Computed values

## Co2FeGa in P4/mmm
r2SCAN results
slope of ln(magnetic moment) vs. ln(volume): 0.54
bulk modulus under hydrostatic loading: 184 GPa

## GdAuAl4Ge2 in R-3m
r2SCAN results
slope of ln(magnetic moment) vs. ln(volume): 0.04
bulk modulus under hydrostatic loading: 91.0 GPa

## NaSe2V in R-3m
r2SCAN results
slope of ln(magnetic moment) vs. ln(volume): 0.15
bulk modulus under hydrostatic loading: 51.3 GPa

## CrMnNbTa in P4mm
r2SCAN results
slope of ln(magnetic moment) vs. ln(volume): 4.19
bulk modulus under hydrostatic loading: 218 GPa

## MnFeAl in P4/nmm
r2SCAN results
slope of ln(magnetic moment) vs. ln(volume): 0.75
bulk modulus under hydrostatic loading: 103 GPa

## Mn3Ni4Zr2 in C2/m
r2SCAN results
slope of ln(magnetic moment) vs. ln(volume): 1.29
bulk modulus under hydrostatic loading: 134 GPa

## CoFe3 in Cmmm
r2SCAN results
slope of ln(magnetic moment) vs. ln(volume): 0.54
bulk modulus under hydrostatic loading: 185 GPa

## Ca2Ir2Mg in Immm
r2SCAN results
slope of ln(magnetic moment) vs. ln(volume): 4.16
bulk modulus under hydrostatic loading: 77.6 GPa

## CeNi2Sn2 in P4/nmm
r2SCAN results
slope of ln(magnetic moment) vs. ln(volume): 0.72
bulk modulus under hydrostatic loading: 99.5 GPa

## Zr3MnAl3Si2 in P-62m
r2SCAN results
slope of ln(magnetic moment) vs. ln(volume): 1.98
bulk modulus under hydrostatic loading: 127 GPa

## Al3O2Y9 in P-3m1
r2SCAN results
slope of ln(magnetic moment) vs. ln(volume): 2.16
bulk modulus under hydrostatic loading: 72.0 GPa

## TiVW4 in C2/m
r2SCAN results
slope of ln(magnetic moment) vs. ln(volume): 31.3
bulk modulus under hydrostatic loading: 236 GPa

## Ti3TlC in Pm-3m
r2SCAN results
slope of ln(magnetic moment) vs. ln(volume): 3.31
bulk modulus under hydrostatic loading: 154 GPa

## Sc7Sn3 in Immm
r2SCAN results
slope of ln(magnetic moment) vs. ln(volume): 0.42
bulk modulus under hydrostatic loading: 72.3 GPa

## K3SrCe2S6 in C2/m
r2SCAN+rVV10 results
slope of ln(magnetic moment) vs. ln(volume): 0.29
bulk modulus under hydrostatic loading: 41.2 GPa

## BaRhSi in P4/nmm
r2SCAN+rVV10 results
slope of ln(magnetic moment) vs. ln(volume): -2.12
bulk modulus under hydrostatic loading: 27.1 GPa